formula & symmetry & theory & remark & theoretical energy gap [eV] & experiment \\
\hline
orthorhombic W3O8 & Cmmm & DFT (r2SCAN) & - & 0.00 & - \\
Bi3TeS2 & P-3m1 & r2SCAN+D4 & without spin-orbit coupling & 0.00 & - \\
tetragonal Cd4BeTe5 & I-4 & r2SCAN+rVV10 & - & 1.59 & - \\
cubic boron phosphide & - & evGW0 & - & 2.21 & band gap 2.0 eV (298 K) \\
monoclinic Cu16Fe8RhSi7Se32 & C2 & DFT (r2SCAN) & - & 0.20 & - \\
monoclinic HfTa2Te6 & C2/m & r2SCAN+D4 & - & 0.00 & - \\
orthorhombic Mg7SiN6 & Ibam & DD-r2SCANH & - & 3.56 & - \\
tetragonal MgHg2CdS4 & I-42m & DD-r2SCANH with spin-orbit coupling & - & 2.05 & - \\
rhombohedral TbCoSc6I12 & R-3 & hybrid DFT (HSE06) & 4f levels left out & 1.03 & - \\
CdHfO3 & Pnma & DD-RSH-CAM with spin-orbit coupling & - & 4.98 & - \\
olivine-type MgMnGeO4 & - & hybrid DFT (HSE06) & - & 3.41 & - \\
beta-copper(II) selenide & - & r2SCAN+rVV10 & - & 0.00 & - \\
orthorhombic Nb15CoB16 & Cmm2 & DFT (r2SCAN) & - & 0.00 & - \\
Ag3Hg2In3Te8 & P-4 & r2SCAN+rVV10 & - & 0.25 & - \\
triclinic Ga7Al24WN32 & P1 & hybrid DFT (HSE06) & - & 1.57 & - \\
Ho5Os2Te2 & Cmce & hybrid DFT (HSE06) & 4f levels left out & 0.00 & - \\